Within revPBE+D3, Ce3Pd3Bi4 [I-43d] is found to have a cell volume per atom of 23.9 Å³/atom.